Calculated properties

ZnCd4S4Se (space group P1) / PBEsol / mixing energy relative to Cd₅S₄Se and Zn₅S₄Se in the I4̄ structure: 3.650 meV/atom / directional harmonic mean hole mass ⟨1/mh*⟩⁻¹: 0.281 mₑ